{"formula": "O vacancy close to the SiO2/Al0.25Ga0.75N interface for the two polar orientations of Al0.25Ga0.75N", "case": "3.0 Å into the amorphous SiO2 from interface 1, the metal face, (0001), of Al0.25Ga0.75N against SiO2, total charge +1, reaction: Si-H-Si → Si-Si + H on a nearby anion", "xc": "HISS", "remark": "one path at one site in one model; not checked against measurements", "forward barrier height [eV]": 2.14, "barrier height for the reverse reaction [eV]": 1.68, "energy difference between final and initial states, E_f − Ei [eV]": 0.46}
{"formula": "an N vacancy near the interface of pseudomorphic Al0.25Ga0.75N on GaN(0001)", "case": "0.9 Å into the GaN from interface 2, the N face, (000-1), of GaN against Al0.25Ga0.75N, total charge +2, reaction: H in the N vacancy → the vacancy + H on a nearby anion", "xc": "r2SCAN", "remark": "one path at one site in one model; not checked against measurements", "forward barrier height [eV]": 2.21, "barrier height for the reverse reaction [eV]": 0.76, "energy difference between final and initial states, E_f − Ei [eV]": 1.45}
{"formula": "oxygen vacancy near the GeO2/Ge(001) interface", "case": "5.1 Å into the amorphous GeO2 from interface 2, total charge 0, reaction: Ge-Ge + HF → Ge-F + H-Ge", "xc": "HSE06", "remark": "one path at one site in one model; may include a change elsewhere in the stack; not checked against measurements", "forward barrier height [eV]": 1.10, "barrier height for the reverse reaction [eV]": 1.98, "energy difference between final and initial states, E_f − Ei [eV]": -0.89}
{"formula": "near-interface C dangling bond with three Si neighbours in SiO2 on the polar 4H-SiC surfaces", "case": "0.8 Å into the 4H-SiC from interface 2, the C face, (000-1), of 4H-SiC against SiO2, total charge 0, reaction: C• + NH3 → C-NH2 + H", "xc": "HSE06", "remark": "one path at one site in one model; not checked against measurements", "forward barrier height [eV]": 1.88, "barrier height for the reverse reaction [eV]": 0.82, "energy difference between final and initial states, E_f − Ei [eV]": 1.06}
{"formula": "ordinary Hf–O bond near the interface between the HfO2 film and the Ge(001) surface", "case": "1.8 Å into the amorphous HfO2 from interface 1, the upper (001) face of Ge against HfO2, total charge 0, reaction: among the atoms of Hf-O + HF, a step that breaks O-Hf, O-Hf, O-Hf, O-Hf, Hf-O and O-H and forms O-Hf and O-H", "xc": "r2SCAN+rVV10", "remark": "one path at one site in one model; a more direct path may be much lower; not checked against measurements", "forward barrier height [eV]": 1.89, "barrier height for the reverse reaction [eV]": 2.44}
{"formula": "threefold-coordinated Si atom bonded to two Si and one O, close to the HfSiO4/Si(001) interface", "case": "0.7 Å into the Si from interface 1, the upper (001) face of Si against HfSiO4, total charge 0, reaction: Si• + HF → Si-F + H", "xc": "HSE06", "remark": "one path at one site in one model; the released atom ends up bonded, not free; not checked against measurements", "forward barrier height [eV]": 0.99, "barrier height for the reverse reaction [eV]": 1.79, "energy difference between final and initial states, E_f − Ei [eV]": -0.80}
{"formula": "an O vacancy near the interface of orthorhombic Hf0.5Zr0.5O2(100) on amorphous Al2O3", "case": "0.8 Å into the orthorhombic Hf0.5Zr0.5O2 from interface 1, total charge 0, reaction: the O vacancy + H2 → 2 H on its cations", "xc": "RPBE", "remark": "one path at one site in one model; the bonds that change differ from those named; the start was held apart, and is no minimum; a carrier stays in the bands, so the reacting atoms have another charge; not checked against measurements", "forward barrier height [eV]": 0.47, "energy difference between final and initial states, E_f − Ei [eV]": -0.13}
{"formula": "O vacancy close to the SiO2/GaN interface for the two polar orientations of GaN", "case": "6.1 Å into the amorphous SiO2 from interface 1, the Ga face, (0001), of GaN against SiO2, total charge 0, reaction: Si-Si + a free H atom → Si• + H-Si, or a bridge of H", "xc": "r2SCAN", "remark": "one path at one site in one model; the start was held apart, and is no minimum; a doubtful saddle; no saddle lies above both ends; not checked against measurements", "forward barrier height [eV]": 0.00}
{"formula": "oxygen vacancy near the a-Y2O3/a-SiO2 interface", "case": "1.3 Å into the amorphous Y2O3 from interface 1, total charge 0, reaction: among the atoms of the O vacancy + H2, a step that breaks Y-O, Y-H, Y-O and Y-H and forms Y-H, Y-O, Y-H and Y-H", "xc": "HSE06", "remark": "one path at one site in one model; a more direct path may be much lower; an end point may not be fully relaxed; more than one step, with one saddle converged; not checked against measurements", "forward barrier height [eV]": 1.41}
{"formula": "V_N defect in the interface region of Al2O3 on GaN(0001)", "case": "3.5 Å into the GaN from interface 2, the N face, (000-1), of GaN against Al2O3, total charge +2, reaction: H in the N vacancy → the vacancy + H on a nearby anion", "xc": "HSE06", "remark": "one path at one site in one model; not checked against measurements", "forward barrier height [eV]": 2.45, "barrier height for the reverse reaction [eV]": 1.36, "energy difference between final and initial states, E_f − Ei [eV]": 1.09}
{"formula": "an O vacancy near the interface of amorphous HfO2 on amorphous SiO2 (model 2)", "case": "5.3 Å into the amorphous SiO2 from interface 1, total charge 0, reaction: Si-Si + H2O → Si-OH + H-Si", "xc": "RPBE", "remark": "one path at one site in one model; not checked against measurements", "forward barrier height [eV]": 0.92, "barrier height for the reverse reaction [eV]": 2.34, "energy difference between final and initial states, E_f − Ei [eV]": -1.43}
{"formula": "an O vacancy near the interface of orthorhombic Hf0.5Zr0.5O2(100) on amorphous SiO2", "case": "1.8 Å into the orthorhombic Hf0.5Zr0.5O2 from interface 1, total charge +2, reaction: H in the O vacancy + H on a nearby anion → the vacancy + H2", "xc": "HISS", "remark": "one path at one site in one model; may include a change elsewhere in the stack; the reactants have a lower arrangement; not checked against measurements", "forward barrier height [eV]": 0.40}